First-principles data

Hf (space group R-3m) by r²SCAN → free-carrier plasma energy without interband screening 4.36 eV, minimum principal-axis bare plasma energy ħω_p,min 4.06 eV, first (lowest) plasmon energy 16.96 eV, −ε′/ε″ (633 nm) 0.02, fraction of incident sunlight absorbed by an opaque specimen 41 %, luminous transmittance of a 10 nm thick film 23 %
MgSc3S4 (space group I4/mmm, no. 139) by r²SCAN → free-carrier plasma energy without interband screening 4.71 eV, minimum principal-axis bare plasma energy ħω_p,min 2.42 eV, first (lowest) plasmon energy 2.48 eV, energy width of the transparent range above the plasmon 1.27 eV, −ε′/ε″ (633 nm) 1.7, fraction of incident sunlight absorbed by an opaque specimen 38 %